crystal & space group & method & remark & ΔE$_{mix}$ vs. C2/m CoNiB$_2$ and C2/m CoPtB$_2$ [meV/atom] \\
\hline
PtNiCo2B4 & Cm, No. 8 & PET-OMat-S (machine-learned potential) & doubtful: the cell and its end members may not have kept one structure & 11.02 \\